First-principles data

r2SCAN+rVV10 run on C12H14CdI2N2 in C2/c, monoclinic finished: hole effective mass along b = 1.7 m_0, hole mass m_h at 20 degrees from [10−1] = 14 m_0, hole mass m_h at 17 degrees from [101] = 28 m_0